hydroxylated wz-ZnO(0001) (5.6 μ-OH nm⁻²), surface Zn atom (bonded to 4 O; 1.3 Å below the adsorbate-free surface's top heavy atom) beside the adsorbed product of the step OH* + N2H4 → NHNH2* + H2O, θ = 0.92 nm⁻² by r²SCAN ΔSCF on r²SCAN+rVV10 geometries (remark: the slab has an unscreened polarization field; the slab's own field lowers the top's lines by roughly 0.2 eV against the substrate's; the product may have lower forms) -> ΔBE(Zn 2p3/2) vs. the substrate peak 0.70 eV, initial-state component of the Zn 2p3/2 binding energy shift with respect to the substrate line 0.50 eV